First-principles data

We ran r2SCAN on CaAcOs$_{2}$N$_{4}$ (I4/mmm, tetragonal) and found that its V/N is 14.5 Å³/atom. We ran r²SCAN+U on Ni$_{3}$PoO$_{6}$ (R3, rhombohedral) and found that its V/N is 10.9 Å³/atom. We ran r²SCAN+rVV10 on C8H14CaCl2N6O4 (P-1) and found that its V/N is 10.7 Å³/atom. When AgPuF6 (No. 163) is calculated with r2SCAN, the V/N is 18.1 Å³/atom.